First-principles data

CrGaInScO6 (space group R3, #146) by PBEsol -> ΔHf -2.2 eV atom⁻¹
BiLaZn2O6 (space group R-3, #148), sheared by +5.4% between the [11-20] and [1-100] axes by evGW@r2SCAN -> calculated Eg 4.4 eV